Simulation summary

Within r2SCAN+rVV10, CrMn$_2$S$_6$ (space group C2/m) is found to have a number of 3d electrons per manganese atom in filled states of 5.2, an occupied Mn 3d band center relative to the Fermi level of -3.47 eV, a number of 3d electrons per chromium atom in filled states of 4.8, an occupied Cr 3d band center relative to the Fermi level of -2.23 eV, a number of 3p electrons per sulfur atom in filled states of 4.5 and an occupied S 3p band center relative to the Fermi level of -3.01 eV.

Within r2SCAN, Sr3Pt4Ga4 (space group I-43m) is found to have a number of 5d electrons per platinum atom in filled states of 9.1, an occupied Pt 5d band center relative to the Fermi level of -3.42 eV, a number of 4s electrons per gallium atom in filled states of 1.4, an occupied Ga 4s band center relative to the Fermi level of -6.47 eV, a number of 4p electrons per gallium atom in filled states of 2.5 and an occupied Ga 4p band center relative to the Fermi level of -2.73 eV.

FeMn$_2$Si (space group Pmmm) was studied in r2SCAN, where its number of 3d electrons per manganese atom in filled states equals 5.8, its occupied Mn 3d band center relative to the Fermi level equals -2.70 eV, its number of 3d electrons per iron atom in filled states equals 6.8, its occupied Fe 3d band center relative to the Fermi level equals -2.51 eV, its number of 3p electrons per silicon atom in filled states equals 3.3 and its occupied Si 3p band center relative to the Fermi level equals -4.33 eV.

Sn$_4$Cu$_2$Pt (space group R-3m) was studied in r2SCAN, where its number of 5d electrons per platinum atom in filled states equals 9.1, its occupied Pt 5d band center relative to the Fermi level equals -3.77 eV, its number of 3d electrons per copper atom in filled states equals 9.7, its occupied Cu 3d band center relative to the Fermi level equals -3.62 eV, its number of 5s electrons per tin atom in filled states equals 1.6 and its occupied Sn 5s band center relative to the Fermi level equals -7.34 eV.

Within r2SCAN, In$_4$Rh$_5$Ti (space group P4/mmm) is found to have a number of 3d electrons per titanium atom in filled states of 2.7, an occupied Ti 3d band center relative to the Fermi level of -3.05 eV, a number of 4d electrons per rhodium atom in filled states of 8.5, an occupied Rh 4d band center relative to the Fermi level of -2.73 eV, a number of 5s electrons per indium atom in filled states of 1.0 and an occupied In 5s band center relative to the Fermi level of -6.98 eV.

Within r2SCAN, InPbAgF$_6$ (space group P4$_2$nm) is found to have a number of 5s electrons per indium atom in filled states of 0.4, a DOS-weighted average of E − E$_{VBM}$ over occupied In 5s states of -6.25 eV, a number of 5p electrons per indium atom in filled states of 0.5, a DOS-weighted average of E − E$_{VBM}$ over occupied In 5p states of -4.70 eV, a number of 2p electrons per fluorine atom in filled states of 5.6 and a DOS-weighted average of E − E$_{VBM}$ over occupied F 2p states of -3.80 eV.

TaFeSi (space group Cmcm) was studied in r2SCAN, where its number of 5d electrons per tantalum atom in filled states equals 4.2, its occupied Ta 5d band center relative to the Fermi level equals -2.85 eV, its number of 3d electrons per iron atom in filled states equals 6.9, its occupied Fe 3d band center relative to the Fermi level equals -2.59 eV, its number of 3p electrons per silicon atom in filled states equals 3.0 and its occupied Si 3p band center relative to the Fermi level equals -4.43 eV.

Within r2SCAN, Ga$_5$Au$_7$La (space group Imm2) is found to have a number of 5d electrons per lanthanum atom in filled states of 2.3, an occupied La 5d band center relative to the Fermi level of -3.27 eV, a number of 4f electrons per lanthanum atom in filled states of 0.2, an occupied La 4f band center relative to the Fermi level of -2.83 eV, a number of 5d electrons per gold atom in filled states of 9.6 and an occupied Au 5d band center relative to the Fermi level of -5.02 eV.

Ga$_4$Sc$_2$Ba$_6$O$_{15}$ (space group P2/c) was studied in r2SCAN, where its number of 5p electrons per barium atom in filled states equals 5.9, its DOS-weighted average of E − E$_{VBM}$ over occupied Ba 5p states equals -10.35 eV, its number of 3d electrons per scandium atom in filled states equals 1.2, its DOS-weighted average of E − E$_{VBM}$ over occupied Sc 3d states equals -2.11 eV, its number of 4s electrons per gallium atom in filled states equals 0.5 and its DOS-weighted average of E − E$_{VBM}$ over occupied Ga 4s states equals -4.98 eV.

Pd$_2$La$_2$SiAs (space group P-6m2) was studied in r2SCAN, where its number of 5d electrons per lanthanum atom in filled states equals 1.9, its occupied La 5d band center relative to the Fermi level equals -2.40 eV, its number of 4f electrons per lanthanum atom in filled states equals 0.2, its occupied La 4f band center relative to the Fermi level equals -1.61 eV, its number of 4d electrons per palladium atom in filled states equals 9.2 and its occupied Pd 4d band center relative to the Fermi level equals -3.22 eV.

Within r2SCAN, Sc3TaNb2C6 (space group C2/m) is found to have a number of 3d electrons per scandium atom in filled states of 1.8, a number of 5d electrons per tantalum atom in filled states of 3.6, a number of 4d electrons per niobium atom in filled states of 3.8, a number of 2p electrons per carbon atom in filled states of 3.3 and an occupied C 2p band center relative to the Fermi level of -2.82 eV.

TlCuOsO5 (space group C2/c) was studied in r2SCAN+U, where its number of 6s electrons per thallium atom in filled states equals 1.5, its occupied Tl 6s band center relative to the Fermi level equals -3.77 eV, its number of 6p electrons per thallium atom in filled states equals 0.6, its occupied Tl 6p band center relative to the Fermi level equals -4.17 eV, its number of 3d electrons per copper atom in filled states equals 9.4 and its occupied Cu 3d band center relative to the Fermi level equals -2.90 eV.

C$_{28}$H$_{22}$N$_8$O$_6$ (space group P-1) was studied in r2SCAN+rVV10, where its number of 2p electrons per nitrogen atom in filled states equals 3.5 and its DOS-weighted average of E − E$_{VBM}$ over occupied N 2p states equals -3.48 eV.

Within r2SCAN, Ru$_3$MgSr$_4$O$_{12}$ (space group Im-3m) is found to have a number of 4d electrons per ruthenium atom in filled states of 5.7, an occupied Ru 4d band center relative to the Fermi level of -4.86 eV, a number of 2p electrons per oxygen atom in filled states of 5.1 and an occupied O 2p band center relative to the Fermi level of -3.86 eV.

C18H24K2O8S2 (space group P-1) was studied in r2SCAN+rVV10, where its number of 2p electrons per oxygen atom in filled states equals 4.9, its DOS-weighted average of E − E$_{VBM}$ over occupied O 2p states equals -2.73 eV, its number of 3p electrons per sulfur atom in filled states equals 1.5 and its DOS-weighted average of E − E$_{VBM}$ over occupied S 3p states equals -6.16 eV.

CrHg$_3$O$_4$S$_2$ (space group P2$_1$/c) was studied in r2SCAN, where its number of 5d electrons per mercury atom in filled states equals 9.9, its DOS-weighted average of E − E$_{VBM}$ over occupied Hg 5d states equals -5.62 eV, its number of 3d electrons per chromium atom in filled states equals 3.9, its DOS-weighted average of E − E$_{VBM}$ over occupied Cr 3d states equals -3.53 eV, its number of 2p electrons per oxygen atom in filled states equals 4.8 and its DOS-weighted average of E − E$_{VBM}$ over occupied O 2p states equals -2.09 eV.

Within r2SCAN, Nb$_4$AmNaO$_{12}$ (space group I4/mmm) is found to have a number of 2p electrons per oxygen atom in filled states of 4.9 and a DOS-weighted average of E − E$_{VBM}$ over occupied O 2p states of -3.71 eV.

Within r2SCAN, KSi$_2$P$_3$ (space group C2/c) is found to have a number of 3p electrons per potassium atom in filled states of 6.0, a DOS-weighted average of E − E$_{VBM}$ over occupied K 3p states of -13.94 eV, a number of 3p electrons per silicon atom in filled states of 2.5, a number of 3p electrons per phosphorus atom in filled states of 3.9 and a DOS-weighted average of E − E$_{VBM}$ over occupied P 3p states of -2.67 eV.

Er3Pd8Sb4 (space group Fm-3m) was studied in r2SCAN, where its number of 5p electrons per antimony atom in filled states equals 3.6 and its occupied Sb 5p band center relative to the Fermi level equals -3.88 eV.

Within r2SCAN, AuLa$_5$Ge$_3$ (space group P-62m) is found to have a number of 4s electrons per germanium atom in filled states of 1.4, an occupied Ge 4s band center relative to the Fermi level of -7.81 eV, a number of 4p electrons per germanium atom in filled states of 3.0 and an occupied Ge 4p band center relative to the Fermi level of -1.58 eV.

Sr2Co3RuGe4 (space group P-4m2) was studied in r2SCAN, where its number of 4p electrons per germanium atom in filled states equals 3.2 and its occupied Ge 4p band center relative to the Fermi level equals -3.04 eV.

InSr$_2$BaN (space group P4/mmm) was studied in r2SCAN+rVV10, where its number of 2p electrons per nitrogen atom in filled states equals 4.8 and its occupied N 2p band center relative to the Fermi level equals -1.08 eV.

Within r2SCAN, Pt$_2$YGe$_2$ (space group C2/m) is found to have a number of 4p electrons per germanium atom in filled states of 2.9 and an occupied Ge 4p band center relative to the Fermi level of -4.19 eV.

Zr$_2$La$_2$O$_5$S$_2$ (space group I4/mmm) was studied in r2SCAN, where its number of 2p electrons per oxygen atom in filled states equals 4.9, its DOS-weighted average of E − E$_{VBM}$ over occupied O 2p states equals -3.24 eV, its number of 3p electrons per sulfur atom in filled states equals 4.7 and its DOS-weighted average of E − E$_{VBM}$ over occupied S 3p states equals -1.29 eV.

In$_2$Au$_{15}$Sr$_2$ (space group R-3m) was studied in r2SCAN, where its number of 5d electrons per gold atom in filled states equals 9.8, its occupied Au 5d band center relative to the Fermi level equals -4.50 eV, its number of 5s electrons per indium atom in filled states equals 1.5, its occupied In 5s band center relative to the Fermi level equals -5.29 eV, its number of 5p electrons per indium atom in filled states equals 2.3 and its occupied In 5p band center relative to the Fermi level equals -3.77 eV.

1T-MnSe$_2$ was studied in r2SCAN+rVV10, where its number of 3d electrons per manganese atom in filled states equals 5.3, its occupied Mn 3d band center relative to the Fermi level equals -3.64 eV, its number of 4p electrons per selenium atom in filled states equals 4.5 and its occupied Se 4p band center relative to the Fermi level equals -3.24 eV.

UCuBa$_2$O$_6$ (space group I4/m) was studied in r2SCAN+U, where its number of 5p electrons per barium atom in filled states equals 5.9, its DOS-weighted average of E − E$_{VBM}$ over occupied Ba 5p states equals -11.49 eV, its number of 3d electrons per copper atom in filled states equals 9.2, its DOS-weighted average of E − E$_{VBM}$ over occupied Cu 3d states equals -3.55 eV, its number of 6d electrons per uranium atom in filled states equals 1.9 and its DOS-weighted average of E − E$_{VBM}$ over occupied U 6d states equals -3.71 eV.

BaSb$_2$Se$_4$ (space group P2$_1$/c) was studied in r2SCAN+rVV10, where its number of 5p electrons per barium atom in filled states equals 6.0, its DOS-weighted average of E − E$_{VBM}$ over occupied Ba 5p states equals -12.79 eV, its number of 5s electrons per antimony atom in filled states equals 1.9, its DOS-weighted average of E − E$_{VBM}$ over occupied Sb 5s states equals -8.39 eV, its number of 5p electrons per antimony atom in filled states equals 2.5 and its number of 4p electrons per selenium atom in filled states equals 4.7.

Within r2SCAN, Ta$_5$B$_2$P (space group I4/mcm) is found to have a number of 5d electrons per tantalum atom in filled states of 4.0, an occupied Ta 5d band center relative to the Fermi level of -3.03 eV, a number of 2p electrons per boron atom in filled states of 2.6, an occupied B 2p band center relative to the Fermi level of -4.04 eV, a number of 3p electrons per phosphorus atom in filled states of 3.5 and an occupied P 3p band center relative to the Fermi level of -5.61 eV.

Sc6ON2 (space group C2/m) was studied in r2SCAN, where its number of 3d electrons per scandium atom in filled states equals 1.7, its occupied Sc 3d band center relative to the Fermi level equals -1.92 eV, its number of 2p electrons per oxygen atom in filled states equals 5.0, its occupied O 2p band center relative to the Fermi level equals -6.72 eV, its number of 2p electrons per nitrogen atom in filled states equals 4.2 and its occupied N 2p band center relative to the Fermi level equals -4.39 eV.

Within r2SCAN+rVV10, Ba$_3$SeF$_3$ (space group R-3) is found to have a number of 5p electrons per barium atom in filled states of 6.0, a DOS-weighted average of E − E$_{VBM}$ over occupied Ba 5p states of -14.55 eV, a number of 4p electrons per selenium atom in filled states of 5.4, a DOS-weighted average of E − E$_{VBM}$ over occupied Se 4p states of -3.47 eV, a number of 2p electrons per fluorine atom in filled states of 5.7 and a DOS-weighted average of E − E$_{VBM}$ over occupied F 2p states of -7.07 eV.

Within r2SCAN, W$_5$NbTa$_4$ (space group P4/mmm) is found to have a number of 5d electrons per tantalum atom in filled states of 4.0, an occupied Ta 5d band center relative to the Fermi level of -2.12 eV, a number of 4d electrons per niobium atom in filled states of 4.3, an occupied Nb 4d band center relative to the Fermi level of -2.08 eV, a number of 5d electrons per tungsten atom in filled states of 5.0 and an occupied W 5d band center relative to the Fermi level of -2.00 eV.